DFT results

Crystal; Space group; System; Theory; Remark; Result
pair of neutral Al and La atoms in vacuum; -; lowest-energy spin-unrestricted solution found; scalar-relativistic r2SCAN; spin-contaminated, so the true ground state's may differ; net unpaired electron count at an internuclear distance of 0.25 Å 2
BN; F-43m; N on B's site, charge 0, atom: B with 4 N at 1.46 to 1.59 Å, 2.9 Å from the defect; HSE06 ΔSCF on r2SCAN geometries; such values missed their lab check, which had only other elements; ΔE_B(B 1s) relative to the perfect crystal -0.72 eV
Si44N62H26 model of a-SiN:H with 20% hydrogen content; -; reaction Si-N + H2 → Si-H + H-N of one molecule with one Si-N bond, one bond chosen for a low-lying TS, d(Si–N) = 1.75 Å, ∠Si–N–Si = 116° and 133° from this bond, 4 N on the attacked Si, 3 Si on the leaving N; rev-vdW-DF2 on r2SCAN+rVV10 geometries; "the same calculation in r2SCAN+rVV10 missed its lab check on reaction energies; the glass is a bond-switching model; the attacked bond doesn't fully break"; reaction energy ΔE referenced to the isolated molecule and the bare glass, negative if favorable -0.21 eV
interstitial H in amorphous In-Ga oxide (In:Ga = 1:5); -; 180-atom sample no. 7; HSE06 + transition-state theory with r2SCAN prefactors; "a learned potential made the glass; the activation energy is too high, to judge by measurements"; "lg(D / cm² s⁻¹) at 100 °C for q = +1 -18.7; lg(D / cm² s⁻¹) at 200 °C for q = +1 -14.9; lg(D / cm² s⁻¹) at 300 °C for q = +1 -12.5; lg(D / cm² s⁻¹) at 400 °C for q = +1 -10.8"
α-quartz SiO2; P3221; S on O's site, net spin 0 μB at charge +2 and 1 μB at charge +1; HSE06 hybrid DFT; "it has rearranged away from the named sites; the same atoms are lower as another defect; from an extrapolated curve; such values missed their lab check"; relaxation energy in charge state +2, from the equilibrium geometry of charge state +1 1.86 eV
free-standing (112) slab of tetragonal (P42/nmc) ZrO2 with 8 cation layers; -; planes indexed using lattice constants 3.6, 3.6, 5.2 Å, after adsorption of 1 HCl on each face of the 37 Å² cell; r2SCAN+rVV10; "not checked against measurements; it may have no barrier to the lower form; sensitive to the arrangement of H; only metastable; the k-mesh can miss a band edge"; "ionisation energy I measured to the upper of the slab's two vacuum levels 8.34 eV; lower of the two faces' vacuum levels minus the valence band edge energy 8.10 eV; electron affinity (E_vac − E_C), higher-E_vac face 4.02 eV; lower-vacuum-level-side electron affinity 3.78 eV; calculated energy band gap (counting any surface states) 4.32 eV"
amorphous In-Ga-Zn oxide (In:Ga:Zn = 1:1:2); -; "Zn atom (with a share of the trapped electrons; neighbours O at 2.01, 2.15 and 2.22 Å; nearest metal Ga at 2.45 Å; 1.81 Å from the defect) at an O vacancy (charge 0; the missing O was bonded to 1 In, 1 Ga and 2 Zn; nearest metals Zn at 1.8 Å, Ga at 2.1 Å, In at 2.5 Å, Zn at 2.6 Å and Zn at 2.9 Å)"; HSE06 ΔSCF on r2SCAN geometries; "not checked against measurements; a learned potential made the glass"; Zn 2p binding energy relative to the average for zinc in the defect-free film 0.23 eV
thiophene adsorbed on bare β-Mo2N(001); -; coverage 0.69 × 10¹⁴ cm⁻², molecular state; vdW-DF2; the surface is metastable, as it has a lower form; shortest adsorbate–surface S–Mo distance 2.61 Å
gas-phase reaction Ir(Me-amd)(chd) + NH3 → Ir(NH2)(chd) + HMe-amd; -; Me-amd: N,N'-dimethylacetamidinato, chd: 1,3-cyclohexadiene; transition-state theory on CCSD(T)//PBE0-D3(BJ); "not checked against measurements; the saddle lies below the separated products; the reactants first form a complex; the barrier from the reactants' complex may be much higher"; "log10 of the reaction frequency per molecule (s⁻¹) in 100 Pa of co-reactant at 200 °C -1.3; log10 of the reaction frequency per molecule (s⁻¹) in 100 Pa of co-reactant at 300 °C 0.5; log10 of the reaction frequency per molecule (s⁻¹) in 100 Pa of co-reactant at 400 °C 1.8"
a-InGaZnO4 model prepared by cooling at 3 K/ps; -; "O atom (bonded to 1 In, 1 Ga and 1 Zn; 3.92 Å from the defect) at an O vacancy (charge 0; the missing O was bonded to 2 Ga and 1 Zn; nearest metals Ga at 1.4 Å, Zn at 1.4 Å, Ga at 2.1 Å, Zn at 3.5 Å and Zn at 3.6 Å)"; r2SCAN meta-GGA; "not checked against measurements; a learned potential made the glass; with the core hole its sign may differ"; "initial-state O 1s core-level binding energy shift relative to the O average in the defect-free film -0.15 eV; initial-state O 1s core-level shift (CLS) from the same atom's binding energy in the pristine structure -0.19 eV"
(110) surface of molybdenum with a 2×1 superstructure of oxygen in threefold hollows at half-monolayer coverage; -; C atom (bonded to O and 2 C) of intact adsorbed acetone, at a coverage of 0.89/nm²; r2SCAN+rVV10; -; "C-O bond distance 1.25 Å; carbon–carbon bond length 1.48 Å; z − z(top heavy atom of the adsorbate-free surface) 1.9 Å"
amorphous indium zinc oxide with an atomic In:Zn ratio of 2:1; -; "O atom (bonded to 2 In and 1 Zn; 2.97 Å from the defect) at interstitial H (charge -1; as H on metal; nearest metals In at 1.9 Å, In at 2.1 Å, In at 3.6 Å, In at 3.7 Å and In at 3.8 Å)"; LAK on r2SCAN geometries; "such values missed their lab check; a learned potential made the glass; usually not the lowest form at this charge"; NQCC C_Q for ¹⁷O 4.67 MHz